Simulation summary

trigonal silver nickel titanium sulfide Ag<sub>2</sub>NiTi<sub>2</sub>S<sub>6</sub> (space group P-31m, trigonal) | r2SCAN meta-GGA | conduction-band effective mass parallel to the ab plane 1.7 mₑ | electron effective mass m<sub>e</sub>* along the c direction 2.2 mₑ
monoclinic Cs<sub>2</sub>(OH)F (space group P2<sub>1</sub>/m, monoclinic) | r2SCAN meta-GGA | effective mass of electrons at an angle of 2° to the crystallographic a axis 0.40 mₑ | m<sub>e</sub>* at 2° from the ab-plane normal 0.45 mₑ | m<sub>e</sub>* along b 0.46 mₑ
orthorhombic Sn<sub>4</sub>SF<sub>6</sub> (space group Cmc2<sub>1</sub>, orthorhombic) | r2SCAN+rVV10 | electron m* (∥ a) 1.2 mₑ | m<sub>e</sub>* along b 1.7 mₑ | electron effective mass m<sub>e</sub>* along the c direction 4.4 mₑ
tetragonal sodium lead actinium selenide NaPb<sub>2</sub>AcSe<sub>4</sub> (space group I4/mmm, tetragonal) | r2SCAN+rVV10 | conduction-band effective mass parallel to the ab plane 0.13 mₑ | electron effective mass m<sub>e</sub>* along the c direction 0.78 mₑ
C11H8IN3O (space group P-1) | r2SCAN+rVV10 | m<sub>e</sub>* at 19° from the ab-plane normal 3.4 mₑ | effective mass of electrons at an angle of 21° to the normal of the (100) plane 12 mₑ | electron effective mass m<sub>e</sub>* (3° off the b-axis) 33 mₑ
trigonal rubidium calcium magnesium chloride Rb<sub>3</sub>Ca<sub>2</sub>MgCl<sub>9</sub> (space group P-3m1, trigonal) | r2SCAN+rVV10 | conduction-band effective mass parallel to the ab plane 0.42 mₑ | electron effective mass m<sub>e</sub>* along the c direction 0.41 mₑ
monoclinic strontium manganese tantalum oxide SrMnTaO<sub>5</sub> (space group C2/c, monoclinic) | r2SCAN+U | m<sub>e</sub>* along b 2.9 mₑ | effective mass of electrons at an angle of 8° to the normal of the (100) plane 7.8 mₑ | effective electron mass at 8° to the c direction 16 mₑ
orthorhombic BaCeAgSe<sub>2</sub>S (space group Cmcm, orthorhombic) | r2SCAN+rVV10 | electron m* (∥ a) 0.67 mₑ | m<sub>e</sub>* along b 0.84 mₑ | electron effective mass m<sub>e</sub>* along the c direction 1.3 mₑ